Calculated properties

YFeGe(100) surface (I4/mmm, no. 139), film 4.0 angstroms in thickness; PBEsol+SOC; magnetization M 0.6 μB/atom
IrIn2O6 (P42/mnm, no. 136); DFT-PBEsol; magnetization M 0.0 μB/atom
MnCo3(11-20) surface (P-6m2, no. 187), film 7.3 angstroms in thickness; DFT-r2SCAN; magnetization M 2.3 μB/atom
Mn5Ga6(001) surface (Immm, no. 71), film 11.8 angstroms in thickness; DFT-HSE06; magnetization M 1.8 μB/atom
SrLaNiO4 (I4mm), (100) surface, 3.8 Å film; DFT-PBEsol; magnetization M 0.1 μB/atom
MgV4S8(001) surface (F-43m, no. 216), film 4.9 angstroms in thickness; HLE16; magnetization M 0.5 μB/atom
CsCaMnCl6(100) surface (C2, no. 5), film 6.9 angstroms in thickness; HSE12; magnetization M 0.4 μB/atom
CrIrGa2 (Fm-3m, no. 225); DFT (LDA); magnetization M 0.7 μB/atom
PuBr3 (Cmcm, no. 63); LDA (VWN); magnetization M 1.2 μB/atom
Ti2Pd2Sn (R-3m, no. 166); MS0; magnetization M 0.4 μB/atom
Ni5Si (Cmmm, no. 65); DFT-r2SCAN; magnetization M 0.3 μB/atom
KLiMnCl6(11-20) surface (P312, no. 149), film 6.2 angstroms in thickness; DFT-r2SCAN; magnetization M 0.3 μB/atom
NiPSe3 (C2/m, no. 12); r²SCAN+rVV10 (remark: not the ground state); magnetization M 0.4 μB/atom
rhombohedral perovskite LaCrO3; DFT-r2SCAN (remark: not the ground state); magnetization M 0.6 μB/atom
WIrRh3Ni3 (P-4m2); DFT-PBEsol; magnetization M 0.1 μB/atom
CrAl8(001) surface (I4/mmm, no. 139), film 5.9 angstroms in thickness; DFT-PBEsol; magnetization M 0.4 μB/atom
BaRuCoO5(010) surface (C2/c, no. 15), film 9.3 angstroms in thickness; DFT-PBEsol; magnetization M 0.2 μB/atom
MnFe3Co(110) surface (Imm2, no. 44), film 4.0 angstroms in thickness; DFT-r2SCAN; magnetization M 2.7 μB/atom
Cs2VF4(001) surface (I4/mmm, no. 139), film 7.3 angstroms in thickness; vdW-DF2 (remark: not the ground state; doubtful: the k-mesh, or the interpolation on it, may be too coarse); magnetization M 0.4 μB/atom
FeAl(001) surface (Imma, no. 74), film 16.3 angstroms in thickness; MS-PBEl; magnetization M 1.1 μB/atom
CaMnF6(010) surface (C2/m, no. 12), film 11.4 angstroms in thickness; DFT (LDA); magnetization M 0.4 μB/atom
Mn6BSi2 (P-62m, no. 189); SOGGA; magnetization M 0.8 μB/atom
MnPt7Si2 (I4/mmm), (100) surface, 5.9 Å film; DFT-r2SCAN (remark: not the ground state); magnetization M 0.5 μB/atom
Rb2IrO2F4 (C2/m, no. 12); DFT-PBEsol; magnetization M 0.1 μB/atom
rutile VO2 (P42/mnm); WC; magnetization M 0.3 μB/atom
RbEuS2 (R-3m), (11-20) surface, 4.1 Å film; DFT-PBEsol; magnetization M 1.5 μB/atom
Mg2MnI6 (P-31m, no. 162), free-standing 2D crystal, number of layers: 2; r²SCAN+rVV10; magnetization M 0.6 μB/atom
Co3Ni8 (C2/m); DFT-HSE06; magnetization M 1.1 μB/atom
FeCoSi (Pnma, no. 62); PBEsol+SOC; magnetization M 0.6 μB/atom
Pt4Ag, (101)-oriented slab, film thickness ~10 Å, {531}-oriented with respect to the parent cubic axes, Rh in place of the outermost Pt; DFT-r2SCAN (remark: doubtful); magnetization M 0.4 μB/atom
Rh6NiAl5(010) surface (Cmmm, no. 65), film 18.8 angstroms in thickness; N12; magnetization M 0.1 μB/atom
MnRh2Pd6 (C2/m, no. 12); DFT (LDA) (remark: not the ground state); magnetization M 0.4 μB/atom